Simulation summary

At the scalar-relativistic PBE0 level, a free pair of neutral lutetium and platinum atoms (b = 0 trajectory on the lowest electronic state found, as a function of relative translational energy) (remark: not checked against measurements) shows a distance of closest approach at 300 eV of 0.984 angstrom, a distance of closest approach at 1000 eV of 0.760 angstrom and a distance of closest approach at 3000 eV of 0.579 angstrom.
According to rev-vdW-DF2//r2SCAN+rVV10, the ligand transfer O* + Hacac → O-H* + acac*, which hands acac to a top Mg atom (originally bonded to 5 O) on pristine MgO(100) surface (lateral cell area of 1.41 nm²) (remark: not checked against measurements) has an E_ads before reaction (negative = bound) of -0.75 eV and an energy of reaction, separated reactants to product of -1.09 eV.
According to HSE06 on r2SCAN geometries, an O atom (bonded to 2 In and 1 Ga at 1.82 to 2.10 Å) in In-Ga-Zn oxide (amorphous, 1:3:2 metal atomic ratio) (quenched sample no. 1, free of defects) (remark: such values missed their lab check; a learned potential made the glass) has an oxygen-17 quadrupolar coupling C_Q of 5.63 MHz.
According to DFT-r2SCAN, Mo on C's site in C (Fd-3m) has a d_min(Mo–C), q = +2 of 1.80 angstrom, a displacement of Mo from the lattice site in charge state +2 of 0.54 angstrom, a d_min(Mo–C), q = +1 of 1.82 angstrom, a displacement of Mo from the lattice site in charge state +1 of 0.12 angstrom, a d_min(Mo–C), q = -1 of 1.84 angstrom and a displacement of Mo from the lattice site in charge state -1 of 0.00 angstrom.